Simulation summary

Ni14PtZn (Amm2) was studied in r²SCAN, where its density of states at the Fermi level equals 1.06 per eV per atom.